Q: What does DFT-r2SCAN give for a neutral Cu-on-Mo antisite (next to 12 Al) in Mo2CuAl9 [P312] (36-atom cell)?
A: The density of states within about 0.4 eV of the Fermi level is 0.379 states/eV per atom.

Task: estimate the DFT-r2SCAN result for a neutral Li interstitial in rhombohedral TiBiAl2O6 [R3] (supercell size: 40 atoms) (remark: doubtful: the run may have ended in a false, metastable or unconverged electronic or spin state).
Answer: density of states within about 0.4 eV of the Fermi level 0.191 states/eV per atom

Q: What does DFT-HSE06 give for a neutral vacancy on the Ru sublattice in tetragonal LaRu2In2B [P4/mmm] (supercell size: 24 atoms)?
A: The density of states within about 0.4 eV of the Fermi level is 0.341 states/eV per atom.

Q: What does DFT-r2SCAN give for a neutral Ga antisite on the Sb site in trigonal Y6GaSb2 [P31m] (supercell size: 27 atoms)?
A: The density of states within about 0.4 eV of the Fermi level is 1.200 states/eV per atom.

Q: What does BEEF-vdW give for an Au atom occupying a Pd lattice site (site 2 of 3) in monoclinic Hf4RhPd3 [Pm] (sublattice concentration 1/12)?
A: The density of states within about 0.4 eV of the Fermi level is 0.807 states/eV per atom.

Q: What does r2SCAN+rVV10 give for tetragonal TiWRh3Co3 [P-4m2]?
A: The density of states within about 0.4 eV of the Fermi level is 0.714 states/eV per atom.

Task: estimate the r2SCAN+rVV10 result for a Sn atom occupying a Ga lattice site (12-fold site) in orthorhombic ScPt2Ga7 [Fmmm] (sublattice concentration 1/21).
Answer: density of states within about 0.4 eV of the Fermi level 0.254 states/eV per atom

Task: estimate the DFT-r2SCAN result for Nb substituting for Al in PdAl [P213] (1 in 16).
Answer: density of states within about 0.4 eV of the Fermi level 0.204 states/eV per atom